Calculated properties

When an O vacancy holding one H (charge 0; as H on metal; the missing O was bonded to 2 In and 1 Zn; nearest metals In at 1.8 Å, In at 1.9 Å, Zn at 2.2 Å, Zn at 2.5 Å and In at 3.5 Å) in low-density amorphous InGaZnO$_{4}$ (5.24 g/cm³) is calculated with DFT-r2SCAN (remark: not checked against measurements; a learned potential made the glass; this form is never the stable one in HSE06), the rms width of the whole ESR spectrum from In, Ga and H hyperfine coupling is 284.3 mT, the standard deviation σ of the entire In, Ga and H hyperfine pattern in ESR after removing the nucleus with the largest contribution is 65.1 mT and the effective fraction of the ~170-atom cell over which the spin is delocalised (participation ratio) is 0.055.
We ran LAK on r²SCAN geometries on interstitial H (charge 0; as H on metal; nearest metals Zn at 1.7 Å, Zn at 1.7 Å, Ga at 2.9 Å, Zn at 3.0 Å and Zn at 3.1 Å) in Ga-Zn-O in the amorphous phase (Ga:Zn at. ratio 1:5) (remark: not checked against measurements; a learned potential made the glass; the structure isn't a minimum in HSE06; this form is never the stable one in HSE06) and found that its rms width of the whole ESR spectrum from In, Ga and H hyperfine coupling is 6.3 mT, its standard deviation σ of the entire In, Ga and H hyperfine pattern in ESR after removing the nucleus with the largest contribution is 1.0 mT and its effective fraction of the ~150-atom cell over which the spin is delocalised (participation ratio) is 0.086.
We ran DFT-r2SCAN on an O vacancy (charge +1; the missing O was bonded to 2 In and 1 Ga; nearest metals Ga at 1.9 Å, In at 2.2 Å, In at 2.3 Å, Zn at 2.9 Å and In at 3.7 Å) in amorphous In-Ga-Zn-O (In:Ga:Zn = 1:2:1) (remark: not checked against measurements; a learned potential made the glass; this form is never the stable one in HSE06) and found that its rms width of the whole ESR spectrum from In, Ga and H hyperfine coupling is 86.0 mT, its standard deviation σ of the entire In, Ga and H hyperfine pattern in ESR after removing the nucleus with the largest contribution is 56.4 mT and its effective fraction of the ~170-atom cell over which the spin is delocalised (participation ratio) is 0.049.
When an O vacancy (charge +1; the missing O was bonded to 3 Ga; nearest metals Ga at 1.7 Å, Ga at 1.8 Å, Ga at 2.3 Å, Ga at 3.4 Å and Ga at 3.4 Å) in Ga-Zn-O in the amorphous phase (Ga:Zn at. ratio 5:1) is calculated with DFT-r2SCAN (remark: not checked against measurements; a learned potential made the glass; this form is never the stable one in HSE06), the rms width of the whole ESR spectrum from In, Ga and H hyperfine coupling is 84.6 mT, the standard deviation σ of the entire In, Ga and H hyperfine pattern in ESR after removing the nucleus with the largest contribution is 13.7 mT and the effective fraction of the ~170-atom cell over which the spin is delocalised (participation ratio) is 0.037.